Simulation summary

amorphous SiO2 surface at a coverage of 4.1 OH per nm², N atom (in C6H6N; bonded to H and C, and to Si of the surface) of the adsorbed product of the step OH* + aniline → NHPh* + H2O, 0.69 nm⁻² coverage | r2SCAN ΔSCF on r2SCAN+rVV10 geometries (remark: not checked against measurements; one small patch, and a learned potential made the glass; the surface is metastable, as it has a lower form; the product may have lower forms) | core-level N 1s binding-energy shift (relative to N bonded to 2 H and C in gaseous aniline) -0.69 eV | initial-state part of the N 1s shift (relative to N bonded to 2 H and C in gaseous aniline) 0.44 eV | final-state (screening) part of the N 1s shift (relative to N bonded to 2 H and C in gaseous aniline) -1.13 eV
β-Si3N4(0001) termination carrying 6.0 NH2 + 6.0 NH per nm², N atom (in Cl2H2NSi; bonded to 2 H and Si; donating an H bond to N) of the adsorbed product of the step N-SiCl3* + NH3 → N-SiCl2(NH2)* + HCl (earlier: SiCl4 binds at N-H and loses Cl as HCl), 0.67 nm⁻² coverage | PBEsol ΔSCF on r2SCAN+rVV10 geometries (remark: not checked against measurements; the product may have lower forms) | core-level N 1s binding-energy shift (relative to N bonded to 3 H in gaseous NH3) -2.91 eV